[DFT-r2SCAN] a-InGaZnO4 (cooling rate 270 K/ps), O atom (bonded to 3 Ga; to 2 Ga without the defect; 2.72 Å from the defect) at an O vacancy holding one H (charge +1; as H on metal; the missing O was bonded to 1 In and 2 Ga; nearest metals Ga at 1.8 Å, Ga at 2.0 Å, In at 2.5 Å, In at 3.2 Å and Zn at 3.2 Å) (remark: such values missed their lab check; a learned potential made the glass; includes a lasting rearrangement of the glass): oxygen-17 quadrupolar coupling C_Q = 5.70 MHz, η (EFG) = 0.11